DFT results

Compound	System	Theory	Calculated smallest direct gap [eV]	measured
monoclinic Ga2S3	(001) biaxial strain, ε = +2.4%	HSE	2.923	unstrained Ga2S3 (Cc): band gap = 2.8 eV